SnSi2Ge3 (Imm2, #44) (-1% uniaxial strain along [010]) was studied in MACE-MPA-0 (machine-learned potential), where its energy difference ΔE with respect to the unstrained lattice equals 0.657 meV per atom and its uniaxial stress σ (positive in tension) equals -0.883 GPa.
Within PBE, SrLuCuS3 (Cmcm) (-1.5% biaxial strain in the (001) plane) is found to have an energy difference ΔE with respect to the unstrained lattice of 4.540 meV per atom and a mean in-plane stress σ_∥ (positive = tensile) of -2.166 GPa.
double perovskite Ba2YTaO6 (Fm-3m, #225) (-2% uniaxial strain along [110]) was studied in PET-OMat-S (machine-learned potential), where its energy difference ΔE with respect to the unstrained lattice equals 3.751 meV per atom and its uniaxial stress σ (positive in tension) equals -3.903 GPa.
the Er-Zn compound ErZn5 (P6/mmm, #191) (-0.5% uniaxial strain along [0001]) was studied in MACE-MPA-0 (machine-learned potential), where its energy difference ΔE with respect to the unstrained lattice equals 0.185 meV per atom and its uniaxial stress σ (positive in tension) equals -0.712 GPa.
indium gallium phosphide (In2Ga5P7) (R3m, #160) (+1.5% uniaxial strain along [1-100]) was studied in PET-OMAD-S+D3(BJ) (machine-learned potential), where its energy difference ΔE with respect to the unstrained lattice equals 1.627 meV per atom and its uniaxial stress σ (positive in tension) equals 1.600 GPa.
rock-salt ZnO (+4.5% shear strain between [110] and [001]) was studied in CHGNet 0.3.0 (machine-learned potential), where its energy difference ΔE with respect to the unstrained lattice equals 4.412 meV per atom and its shear stress equals 3.272 GPa.
Within MACE-MPA-0 (machine-learned potential), Ti3Nb2Ru5 (P2/m) (+0.8% uniaxial strain along [100]) is found to have an energy difference ΔE with respect to the unstrained lattice of 0.574 meV per atom and a uniaxial stress σ (positive in tension) of 1.513 GPa.
Within PET-OMat-S (machine-learned potential), AlBNAs (R3m) (-2.25% biaxial strain in the (10-10) plane, other dimensions held) is found to have an energy difference ΔE with respect to the unstrained lattice of 15.00 meV per atom and a mean in-plane stress σ_∥ (positive = tensile) of -9.032 GPa.
Within SevenNet-l3i5 (machine-learned potential), tantalum oxide (Ta2O5) (C2/m, #12) (-0.5% biaxial strain in the (001) plane) is found to have an energy difference ΔE with respect to the unstrained lattice of 0.812 meV per atom and a mean in-plane stress σ_∥ (positive = tensile) of -1.900 GPa.
Within PBEsol, β-HfMo2O8 (-2% biaxial strain in the (001) plane) is found to have an energy difference ΔE with respect to the unstrained lattice of 7.549 meV per atom and a mean in-plane stress σ_∥ (positive = tensile) of -4.617 GPa.
the Ta-W compound TaW7 (C2/m, #12) (-1.5% biaxial strain in the (001) plane) was studied in EAM (force field), where its energy difference ΔE with respect to the unstrained lattice equals 12.27 meV per atom and its mean in-plane stress σ_∥ (positive = tensile) equals -8.278 GPa.
calcium zinc nitride (Ca2ZnN2) (I4/mmm, #139) (+2.4% uniaxial strain along [110]) was studied in PBE, where its energy difference ΔE with respect to the unstrained lattice equals 3.258 meV per atom and its uniaxial stress σ (positive in tension) equals 2.583 GPa.
Within PBEsol, a free-standing 2D crystal of molybdenum selenide (MoSe2) (+1% uniaxial strain along a shortest lattice vector) is found to have an energy difference ΔE with respect to the unstrained lattice of 1.010 meV per atom and a uniaxial stress (tension positive) of 1.084 N/m.
Sn5Ge7 (P3) (+2.4% shear strain between [0001] and [11-20]) was studied in PET-OMat-S (machine-learned potential), where its energy difference ΔE with respect to the unstrained lattice equals 1.277 meV per atom and its shear stress equals 0.605 GPa.
ordered Hf0.5Zr0.5O2 (P2_1, #4) (-1.2% biaxial strain in the (001) plane) was studied in CHGNet 0.3.0+D3(BJ) (machine-learned potential), where its energy difference ΔE with respect to the unstrained lattice equals 2.890 meV per atom and its mean in-plane stress σ_∥ (positive = tensile) equals -3.533 GPa.
Within PET-OMAD-S (machine-learned potential), a free-standing 2D crystal of tantalum sulfide (TaS2) (-2.4% biaxial strain in its plane) is found to have an energy difference ΔE with respect to the unstrained lattice of 16.06 meV per atom and a mean in-plane stress (σ_xx + σ_yy)/2 (negative in compression) of -3.530 N/m.